Calculated properties

| Crystal | System | Method | Remark | Ga 2p XPS binding energy shift vs. the mean over Ga atoms in the defect-free film [eV] |
|---|---|---|---|---|
| amorphous InGaZnO4 | Ga atom (with a share of the trapped electrons; neighbours O at 1.89, 1.90 and 1.95 Å; nearest metal Zn at 2.42 Å; 1.75 Å from the defect) at an O vacancy (charge 0; the missing O was bonded to 1 In, 1 Ga and 1 Zn; nearest metals Zn at 1.7 Å, Ga at 1.7 Å, In at 2.5 Å, Ga at 2.6 Å and In at 2.9 Å) | LAK ΔSCF on r2SCAN geometries | not checked against measurements; a learned potential made the glass; includes a lasting rearrangement of the glass | -0.96 |